Formula, Symmetry, Case, Method, Density of states N(E) averaged over approximately E_F ± 0.2 eV [states/eV per atom]
hexagonal TaP (tantalum phosphide), No. 194, keeping the VP lattice, DFT-PBE, 0.322
Ga2PSb, P3m1, -, revPBE, 0.038